DFT results

According to r2SCAN on r2SCAN+rVV10 geometries, a surface Ru atom (bonded to H and 9 Ru, and to Si of the adsorbate; 0.1 Å above the adsorbate-free surface's top heavy atom; one of 2 alike) beside reacted SiH2Cl2 (split into Cl2Si (on Ru) and 2 × H (on Ru)) on clean (0001) surface of ruthenium (adsorption density 0.99 nm⁻²) (remark: other products may be lower) has a ground-state Bader charge of Ru of -0.23 e and a Bader charge on Ru in the core-hole state, including the charge of the hole of -0.51 e.
According to harmonic transition-state theory on r2SCAN+rVV10//rev-vdW-DF2, the decomposition of adsorbed W(N(CH3)2)2 to adsorbed W(N(CH3)2) and adsorbed N(CH3)2 on the (110) surface of tungsten (remark: the same calculation in rev-vdW-DF2 missed its lab check on barriers) has a base-10 logarithm of the forward reaction rate constant in s⁻¹ at 200 °C of -0.8, a base-10 logarithm of the forward reaction rate constant in s⁻¹ at 300 °C of 1.7, a base-10 logarithm of the forward reaction rate constant in s⁻¹ at 400 °C of 3.4 and a log10(k_rev/s⁻¹) at 300 °C, per site at unit coverages of 8.9.
At the rev-vdW-DF2 level, trisilylamine adsorbed on bare Cu(111) (coverage 1.14 per nm², intact) shows a shortest bond length between an Si atom of the adsorbate and an Cu atom of the surface of 2.40 Å.
At the r²SCAN level, the WC-type WC (31-41) twin boundary (remark: not checked against measurements) shows a work of separation into two free surfaces of 4.74 J m⁻².
At the r2SCAN on r2SCAN+rVV10 geometries level, a surface O atom (bonded to 2 Si; 2.6 Å below the surface's top heavy atom; one of 10 alike) of α-quartz SiO2(10-10) with 7.6 vicinal silanols per nm² shows a ground-state Bader charge of O of -1.62 e, a Bader charge on O in the core-hole state, including the charge of the hole of -0.90 e and an initial-state ΔBE(O 1s) range across like atoms (max − min) of 0.13 eV.
At the transition-state theory with Eckart tunneling on ωB97M-V//ωB97X-D3(BJ) level, the addition channel of the gas-phase MoO2Br2 + SiH2Cl2 reaction leading to MoO(SiH2ClO)Br2Cl (remark: not checked against measurements; may be far slower at low pressure) shows a log10 per-collision reaction probability (HPL, 100 °C) of -17.2, a log10 per-collision reaction probability (HPL, 200 °C) of -14.8, a log10 per-collision reaction probability (HPL, 300 °C) of -13.3 and a log10 per-collision reaction probability (HPL, 400 °C) of -12.2.
According to r2SCAN+rVV10, the reaction Mo(CO)6 → Mo(CO)6* (between the inhibitors) at a full inhibitor layer of (dimethylamino)trimethylsilane (bound by SiMe3(NMe2) → SiC5H14N* + ½ H2; 2.0 per nm²) on bare molybdenum(110) (slab cell with a surface area of 1.54 nm²) (remark: not checked against measurements; the inhibitors move aside, over an unknown barrier; the top may be a constrained point on the way into the layer) has a ΔE‡ relative to the separated reactants of 0.28 eV.
At the CCSD(T)//ωB97X-D3(BJ) level, the gas-phase dissociation As(OEt) → As + OEt (remark: not checked against measurements; a structure keeps a stray imaginary mode) shows a bond dissociation energy D_0 of 2.65 eV.
At the HSE06 on r2SCAN geometries level, an O atom (bonded to 2 Ga and 1 Zn; 2.85 Å from the defect) at interstitial H (charge +1; as a hydroxyl; nearest metals In at 2.4 Å, Zn at 2.5 Å, Zn at 2.6 Å, In at 2.6 Å and Ga at 2.7 Å) in amorphous InGaZnO4 (remark: such values missed their lab check; a learned potential made the glass) shows an electric quadrupole coupling constant C_Q of the O-17 nucleus of 5.47 MHz.
At the r²SCAN level, CsCl-type Mg0.5Hg0.5 shows a lattice parameter along the a axis of 3.450 Å. Experimentally, it has a = 3.442 Å (B2 (CsCl type)).
At the harmonic transition-state theory on RPBE//rev-vdW-DF2 level, the reaction OH* → H* + O* on Co/Si-terminated CoSi(100) precovered with 15.4 Si per nm² (lateral cell area: 1.17 nm²) (remark: the surface itself rearranges; the layer rearranges into a higher form than its reference, and a lower one may exist; the barrier may be too high, as the path starts above the reactants' lowest state) shows a log10(k_rev/s⁻¹) at 300 °C, per site at unit coverages of -3.5.
According to r2SCAN+rVV10, Pb-substituted polar orthorhombic Hf0.5Zr0.5O2 with Pb on 9.38% of cation sites and 4.69% of the O sites vacant to compensate it (zero stress, single Zr15Hf14Pb3O61 SQS cell, homogeneous polarization switching with polar and spacer layers interchanged) (remark: not checked against measurements) has a polarisation switching barrier of 57.0 meV per formula unit, an E_reversed − E_initial (dopants fixed in place) of 51.8 meV per formula unit and a half of the polarisation reversal 2P_s along the c-axis of 41.6 μC/cm2.
According to PBE0-D3(BJ)/SMD//B3LYP-D4, the aqueous cleavage of the Ge-O bond of GeH(GeH3)2-OH (a cluster model of germanium) by H2O2 (keeping its O-O bond) (3 added explicit waters, c(etchant) = 1 mol/L, along the associative path) (remark: this method missed its lab check) has a Δ‡G at 25 °C (greatest increase from the reactants or any preceding local minimum) of 92.4 kJ mol⁻¹ and a log10 of the reaction rate per bond in 1/s from the Eyring equation at 25 °C with 1 M etchant of -3.4.
At the binary-encounter-Bethe (BEB) theory on Hartree-Fock orbitals with an ωB97M-V threshold level, gaseous RuH(PF3) (name: hydrido(trifluorophosphine)ruthenium) (remark: not checked against measurements; Hartree-Fock's electronic state may differ from DFT's) shows a ⟨σ_ion v⟩ for Maxwellian electrons at kT_e = 2 eV of 4.7e-16 m³/s, a ⟨σ_ion v⟩ for Maxwellian electrons at kT_e = 3 eV of 3e-15 m³/s, a ⟨σ_ion v⟩ for Maxwellian electrons at kT_e = 5 eV of 1.7e-14 m³/s and a ⟨σ_ion v⟩ for Maxwellian electrons at kT_e = 10 eV of 7.8e-14 m³/s.
At the LDA level, wurtzite-structure GaN with 50% of its cation sites occupied by Sc ((0001) epitaxial film, biaxial strain of -2%, alloy modelled by one Ga24Sc24N48 SQS, spatially uniform P reversal passing through hexagonal BN-like layers) (remark: not checked against measurements) shows a polarisation switching barrier of 264.8 meV per formula unit and an E_reversed − E_initial (dopants fixed in place) of 1.0 meV per formula unit.
According to LDA, perovskite CaTiO3 with 4 La for Ca and 4 Ga for Ti in 8 formula units (one quasi-random cell, stress-free, space group P1, pseudocubic axes a ≤ b ≤ c) (remark: not checked against measurements; the perovskite cell's tilts and polarity may come from its cation order; includes local shifts around the defects) has an avg. Ti polar shift ∥ a of 0.011 Å, an average b-axis polar displacement of titanium atoms of 0.024 Å, an average polar displacement of Ti along c of 0.024 Å and an ionic polarisation (point-charge model, formal valences) of 0.9 μC/cm2.
According to RPBE at r2SCAN's lattice, the boron-carbon pair (B_Si–C_Si) in β-N4Si3 (charge +1, Cs symmetry, local vibrational mode: the 2nd highest of 4 found about its light atoms) (remark: further local modes may be missing) has a ν_harm of 1220 cm-1.
At the HISS level, a Ga DB (As_2O back-bonded) near Al2O3/In0.5Ga0.5As(001) with cation termination (0.5 Å into the In0.5Ga0.5As from interface 2, the lower cation-terminated (001) face of In0.5Ga0.5As against Al2O3, total charge 0, reaction: Ga• + HCl → Ga-Cl + H) (remark: one path at one site in one model; the dangling bond's spin starts on another atom; the released atom ends up bonded, not free; the products have a lower arrangement; not checked against measurements) shows an EFS − E(DB⁰) − E(HCl, gas) of -1.05 eV.
At the PBEsol on HSE06 geometries level, chlorine at the nitrogen position (Cl_N) in AlN (charge +1, spin 1/2, about Cs symmetry, nucleus: Al with 4 N at 1.87 to 1.90 Å, 3.32 Å from the atom with the most spin) shows a ²⁷Al quadrupolar coupling constant of -1.47 MHz and an atomic spin population (Voronoi partitioning) of 0.013 electrons.
According to B3LYP-D4/C-PCM, the first transition state in the aqueous cleavage of the Si-N bond of Si(NH2)F2-NH2 (a cluster model of silicon nitride) by H3PO4 (3 further explicit waters, etchant at 1 mol/L, associative path; at this point: Si-O forms and H transfer) has a Si(central)–N(leaving) bond length of 1.661 Å, an absolute value of the imaginary frequency of 854 cm-1, a bond-forming Si–O distance of 3.029 Å and an angle between the forming bond and the leaving-group bond of 72 degrees.
According to transition-state theory with Eckart tunneling on r2SCAN-D4//ωB97X-D3(BJ), the gas-phase reaction Hf(MeCp)2(CH3)2 + cyclo[OSiH2OSiH2OSiH2] → Hf(OSiH2OSiH2OSiH2CH3)(MeCp)2(CH3) (second reactant: a molecular model of a siloxane ring of three Si; surface modeled: silica) (remark: not checked against measurements) has a base-10 logarithm of the limiting high-pressure rate constant k∞ in cm³ molecule⁻¹ s⁻¹ at 100 °C of -29.0, a base-10 logarithm of the limiting high-pressure rate constant k∞ in cm³ molecule⁻¹ s⁻¹ at 200 °C of -26.6, a base-10 logarithm of the limiting high-pressure rate constant k∞ in cm³ molecule⁻¹ s⁻¹ at 300 °C of -25.0 and a base-10 logarithm of the limiting high-pressure rate constant k∞ in cm³ molecule⁻¹ s⁻¹ at 400 °C of -23.8.
According to r2SCAN+rVV10, the etch step CH3F(g) → CH3 (on 1 O) + F (on 2 In) (CH3F breaking its C-F bond) on bare bixbyite In2O3(111) (1.78 nm² cell) has a change in the slab's outward dipole per simulation cell from the unreacted surface to the products before desorption of 0.15 e Å.
At the B2GP-PLYP-D3(BJ)//ωB97X-D3(BJ) level, gaseous VMe4 (name: tetramethylvanadium) (remark: not checked against measurements; spin-contaminated) shows a vertical electron detachment energy of the anion of 1.79 eV.
According to optB88-vdW//rev-vdW-DF2, CH3C(CH)OH* → CH3C(C)OH* + H* on Rh(211) (remark: the same calculation in rev-vdW-DF2 missed its lab check) has an activation energy from the adsorbed reactant of 0.59 eV.